First-principles data

AM05 predicts that a neutral Bi-site vacancy (next to 3 I, 2 S and 1 Te) in a sheet of Bi₂STeI₂ (36-atom cell, from the pure elements) (remark: doubtful: it includes the strain energy of another functional's geometry) has a formation energy E_f of 2.33 eV.